{"compound": "C₃NTi₄", "space_group": "R-3m", "system": "(11-20) facet, 6.0 Å slab", "method": "PBE", "density of states within about 0.2 eV of the Fermi level [states/eV per atom]": 0.460}
{"compound": "C₂Ge₂Pb₃Sn", "space_group": "P3m1", "system": "(11-20) facet, 10.3 Å slab", "method": "PBE", "work function [eV]": 4.27}
{"compound": "magnesium silicide", "space_group": "Fm-3m", "system": "Cu_{Mg} defect, substitution level 1/32", "method": "PBEsol", "calculated gap between filled and empty levels [eV]": 0.000}
{"compound": "ordered Zr₀.₅Ti₀.₅C", "space_group": "P4/mmm", "method": "LDA", "density of states within about 0.2 eV of the Fermi level [states/eV per atom]": 0.162, "mean Fermi velocity [10⁵ m/s]": 4.935}
{"compound": "Al₅Co₂IrNi₂", "space_group": "R3m", "method": "PBE", "remark": "doubtful: it includes the strain energy of another functional's geometry", "formation energy [eV/atom]": -0.64}
{"compound": "B2 ScAl", "space_group": "Pm-3m", "system": "Ta substituting for Sc, 1 in 16", "method": "SCAN", "remark": "doubtful: it includes the strain energy of another functional's geometry", "substitution energy [eV]": 1.58}
{"compound": "wurtzite gallium nitride", "method": "PBEsol", "mean electronic relative permittivity": 5.907, "long-wavelength refractive index (mean over directions)": 2.430, "measured": "electronic permittivity = 5.35 (wurtzite, high-frequency), refractive index = 2.33"}
{"compound": "ordered Ge₀.₂₅Si₀.₇₅", "space_group": "C2/m", "method": "PET-MAD-S 1.6 (machine-learned potential)", "formation energy [eV/atom]": 0.00}